Computed values

| Crystal | Space group | Method | Computed minimum direct band gap [eV] | Computed electronic band gap E$_g$ with SOC included [eV] | Mass density [g/cc] | Formation energy with respect to competing phases [meV/atom] |
|---|---|---|---|---|---|---|
| O8 Pb2 Ti3 | C2/m | HSE06 | 3.34 | 3.05 | 6.18 | 13 |